At the r2SCAN meta-GGA level, FeCo2B [Pna21] shows an average distance from Co to its 2 nearest neighbors of 2.054 angstrom.